Compound & Symmetry & Case & Method & Calculated direct band gap [eV] \\
\hline
Cd3Hg2S3Se2 & C2 & (100) surface, 9.4 Å film & DFT-LDA & 1.132 \\